| formula | theory | remark | result |
|---|---|---|---|
| hexagonal Ti(10-11)/spinel ZnRh2O4(111) Schottky contact | r²SCAN+rVV10 with HSE06 band edges | this method failed a lab check: a barrier's change between two metals on one substrate | Φ_Bn 1.05 eV; Φ_Bp 1.88 eV |
| rutile IrO2(110) deposited on orthorhombic AuSn4(010) | r²SCAN+rVV10 | - | work of interfacial separation 1.83 J m-2; shortest nearest-neighbor distance across the interface 2.10 Å; contact potential difference V_CPD 1.77 eV |
| cubic KBr(100) deposited on chalcopyrite AgAlTe2(101) | r²SCAN+rVV10 with HSE06 band edges | - | valence band offset of KBr with respect to AgAlTe2 -2.45 eV; conduction band offset of KBr with respect to AgAlTe2 1.11 eV |
| Ga0.1875In0.8125As/InP heterostructure, (001) orientation, at the in-plane lattice constant of In0.75Al0.25As | HSE06 + spin-orbit coupling | - | conduction band offset of InP with respect to Ga0.1875In0.8125As 0.433 eV; valence band offset of Ga0.1875In0.8125As with respect to InP 0.370 eV; calculated energy gap of Ga0.1875In0.8125As 0.406 eV; calculated energy gap of InP 1.21 eV |